Simulation summary

crystal & case & theory & remark & bottom of the ALD process temperature window, scan of 50–400 °C [°C] \\
\hline
thermal ALD of Rh on Rh(100) from Rh(cod)Cp, then O3, then H2 & doses: 10 Pa for 2 s then 100 Pa for 10 s then 100 Pa for 10 s, with 5 s purges, cod: 1,5-cyclooctadiene & a mean-field microkinetic model on optB88-vdW//rev-vdW-DF2 (worse than guessing on published processes) & this model missed its lab check; the model has no sink for the precursor's carbon, so any that stays limits growth; saturation is unsure, as dense layers rebuild the surface & 175 \\
thermal ALD of Ru on Ru(10-11) from Ru(EtCp)(dmpd), then NH3 & doses: 10 Pa for 2 s then 100 Pa for 10 s, with 5 s purges, dmpd: 2,4-dimethylpentadienyl & a mean-field microkinetic model on rev-vdW-DF2 (worse than guessing on published processes) & this model missed its lab check; the model has no sink for the precursor's carbon, so any that stays limits growth; the precursor may go on decomposing, so the real window may end far lower; the film may be impure & 400 \\